Calculated properties

DFT (r2SCAN) gives Ag substitution for Si at the (011) TB in MnP-type NiSi (one solute atom per 0.66 nm²) (remark: not checked against measurements) a change in ideal work of separation per segregant atom, Rice-Wang thermodynamic model, segregant at its most favourable site on either fracture surface (negative if embrittling) of -1.12 eV, a Δ(2γ_int), solute at its most stable site on either fracture surface of -0.27 J m-2 and an E_seg^FS (substitutional in bulk NiSi → lowest-energy site on either fracture surface, negative = bound) of -1.05 eV.

DFT (r2SCAN) predicts that near-interface nitrogen vacancy in a-Al2O3/a-Si3N4 (4.1 Å into the amorphous Si3N4 from interface 2, at a site bonded to 2 Si) (remark: one site in one model; one charge is only metastable; the glass itself may hold the carrier; its rebonding leaves an atom further out short of a bond; not converged with the cell's size; the same calculation in HSE06 missed its lab check) has a thermodynamic transition level ε(+3/+2) relative to the valence band maximum of amorphous Si3N4 of -0.08 eV and a thermodynamic transition level ε(+3/+1) relative to the valence band maximum of amorphous Si3N4 of -0.28 eV.

LAK on r²SCAN geometries predicts that a Ga atom (neighbours O at 1.83, 1.89 and 1.94 Å; nearest metal Zn at 2.87 Å; 1.92 Å from the defect) with the most spin in its sphere at an O vacancy holding one H (charge 0; as H on metal; the missing O was bonded to 1 Ga and 2 Zn; nearest metals Ga at 1.9 Å, Zn at 1.9 Å, Zn at 2.2 Å, Zn at 3.4 Å and Ga at 3.8 Å) in InGaZnO4 in the amorphous phase (remark: not checked against measurements; a learned potential made the glass; it may ionize in a larger cell; the isotropic part lacks core polarization; this form is never the stable one in HSE06) has an isotropic ⁶⁹Ga hyperfine interaction A_iso of 3748 MHz, a principal value of A(⁶⁹Ga) with the smallest magnitude of 3677 MHz, an intermediate-magnitude principal value of the ⁶⁹Ga hyperfine tensor of 3680 MHz and a largest-magnitude principal value of the ⁶⁹Ga hyperfine tensor of 3888 MHz.

TASK on r²SCAN+rVV10 geometries gives a shorted capacitor of tetragonal (P4mm) PbTiO3 (001) on SrO-ended SrRuO3(001) and under Pt(001) (17 cation planes thick, ending in TiO2, cubic perovskite SrRuO3 and fcc Pt strained to fit the film, abrupt single-domain model, polarized away from the top interface) (remark: not checked against measurements; carriers spilled into the film in r2SCAN+rVV10, so barriers and fields reflect a pinned band edge, not the interface) an Ez in the film (+z along the out-of-plane polarization) of -4.0 MV/cm.

DFT (r2SCAN) predicts that Mo on W's site next to interstitial H in 2H-WSe2 (P63/mmc) (2H polytype, at the measured lattice, charge 0, C2v symmetry, local vibrational mode: the 2nd highest of 3) has a Δω_harm (H→D at the defect) of -324.9 cm^-1 and a H/D wavenumber ratio in the harmonic approximation on deuteration of the defect of 1.409.

RPBE ΔSCF on r²SCAN+rVV10 geometries gives a Cl atom (in Cl4Ta; bonded to Ta, and to Al of the surface; one of 2 alike) of the adsorbed product of the step TaCl5 → TaCl4* + Cl* on bare Al(111) slab (coverage 0.91 per nm²) (remark: its lab check passed, but had no case like this; the product may have lower forms) a binding energy of the Cl 2p3/2 photoemission line (zero at the Fermi level, calibrated using one measured line) of 199.11 eV.

PBE0-D3(BJ)//ωB97X-D3(BJ) predicts that the gas-phase abstraction Cu(P(CH3)3)Cp + O → Cu(P(CH2)(CH3)2)Cp + OH (remark: the same calculation in ωB97M-V missed its lab check on activation energies; the saddle lies below the separated products) has a ΔH‡(298 K) relative to separated reactants on the triplet surface of -112.6 kJ mol⁻¹.

G0W0@ωB97X-D3(BJ)//ωB97X-D3(BJ) gives gaseous In(O)Me (name: methyloxoindium) a binding energy of occupied level 1, counted from the highest, with levels of like energy grouped of 9.0 eV.

HSE06 on r²SCAN geometries gives a Ga atom (bonded to 4 O; 2.68 Å from the defect) at an O vacancy (charge +2; the missing O was bonded to 3 Ga; nearest metals Ga at 2.0 Å, Ga at 2.1 Å, Ga at 2.7 Å, Ga at 2.7 Å and Zn at 3.2 Å) in amorphous Ga-Zn mixed oxide with a molar Ga-to-Zn ratio of 5:1 (remark: such values missed their lab check; a learned potential made the glass) a ⁷¹Ga C_Q of 13.7 MHz.

ωB97M-V//ωB97X-D3(BJ) gives an intermediate of the gas-phase ligand exchange Ta((CH3)3CN)(N(CH3)2)3 + AlH(CH3)2 → TaH((CH3)3CN)(N(CH3)2)2 + Al(N(CH3)2)(CH3)2 (singlet, with both the old and the new bonds) (remark: not checked against measurements) a ΔH(298 K) relative to separated reactants of -150.9 kJ mol⁻¹.

DFT (r2SCAN) gives a Zn atom (bonded to 4 O; 3.69 Å from the defect) at an O vacancy (charge +2; the missing O was bonded to 2 In and 2 Zn; nearest metals Zn at 2.3 Å, Zn at 2.3 Å, In at 2.7 Å, In at 3.0 Å and Zn at 3.0 Å) in amorphous In-Zn oxide (In:Zn = 1:2) (remark: not checked against measurements; a learned potential made the glass; without the cell's charged background, about 0.2 eV higher per unit of positive charge; with the core hole its sign may differ) an initial-state Zn 1s binding energy relative to the average for zinc in the defect-free film of 0.14 eV and an initial-state contribution to the Zn 1s binding energy shift, referenced to the same atom with no defect present of 0.06 eV.

DD-r²SCAN predicts that Zr on Ga's site next to a vacancy of Ga in β-Ga2O3 (C2/m) (on the Ga site with 4 O neighbours at a mean 1.84 Å and the Ga site with 4 O neighbours at a mean 1.84 Å, net spin 1 μB at charge +1 and 2 μB at charge 0, in a metastable form at charge +1) (remark: it has rearranged away from the named sites; one charge is never the lowest (negative U); may be a broken-symmetry spin state; its two charges lie on unlike sites; such values missed their lab check) has an effective vibrational energy ħΩ of the charge +1 state along the +1/0 configuration coordinate of 31 meV, a Franck–Condon relaxation energy in charge state 0 after a vertical transition from charge state +1 of 1.55 eV, a Huang–Rhys factor in charge state 0, starting from the geometry of charge state +1 of 38, an effective vibrational energy ħΩ of the charge 0 state along the +1/0 configuration coordinate of 37 meV and a photoluminescence linewidth at 0 K for recombination of a conduction-band electron with the defect in charge state +1 of 0.62 eV.